DFT results

MgCd$_{2}$ZnSO$_{3}$ [Pm, #6], uniaxial [010] strain of +1.6% by r2SCAN -> strain energy per atom 1.032 meV/atom, σ (uniaxial, tension positive) 1.311 GPa
Mg$_{2}$Pb$_{3}$S$_{5}$ [R-3m, #166], uniaxial [1-100] strain of +2% by MACE-MPA-0 (machine-learned potential) -> strain energy per atom 1.526 meV/atom, σ (uniaxial, tension positive) 1.050 GPa